First-principles data

PBEsol predicts that tetragonal ZrO$_2$ in P42/nmc with Ca at 3.12% of the cation sites, compensating O vacancies at 1.56% and non-compensating O vacancies at 3.12% of the O sites (stress-free, one quasi-random Zr31CaO61 cell) (remark: the same calculation in r2SCAN+rVV10 missed its lab check) has an ε$_r$^S (static, mean) of 49.8, a smallest principal component of the clamped static dielectric tensor of 21.8, a median principal value of the static relative permittivity tensor, constant strain of 57.1 and a highest principal static relative permittivity at constant strain of 70.6.
LDA predicts that anatase TiO2 with 7 Ge for Ti in 8 formula units (one quasi-random cell, stress-free, space group P-42m, the ideal anatase cell's axes a ≤ b, single domain at 0 K and fixed strain) (remark: the same calculation in r2SCAN+rVV10 missed its lab check) has an orientationally averaged static dielectric constant of 12.1, a static k-value in the a direction of 13.5, a b-axis static dielectric constant of 13.5 and a total (ionic + electronic) dielectric constant in the c direction of 9.39.
PBEsol gives tetragonal (P42/nmc) Hf0.5Zr0.5O2 with Mg on 3.12% of the cation sites and compensating vacancies on 1.56% of the O sites (clamped to the polar phase's (111) plane at -2% biaxial strain, in its own lowest orientation, one quasi-random Zr16Hf15MgO63 cell) (remark: the same calculation in r2SCAN+rVV10 missed its lab check; the tetragonal cell is distorted, and is tetragonal only on average) an ε$_r$^S (static, mean) of 32.1, a static κ normal to the film at fixed strain, fourfold axis about 55° off the film normal of 32.1, a smallest principal component of the clamped static dielectric tensor of 19.3, a median principal value of the static relative permittivity tensor, constant strain of 37.0 and a highest principal static relative permittivity at constant strain of 40.0.
LDA predicts that (Al, W) co-doped monoclinic Hf$_{0.5}$Zr$_{0.5}$O$_2$ (P21/c) with 12.5% Al and 6.25% W on the cation sites (stress-free, one quasi-random Hf13Zr13Al4W2O64 cell) has an ε$_r$^S (static, mean) of 19.7, a smallest principal component of the clamped static dielectric tensor of 15.6, a median principal value of the static relative permittivity tensor, constant strain of 20.1 and a highest principal static relative permittivity at constant strain of 23.5.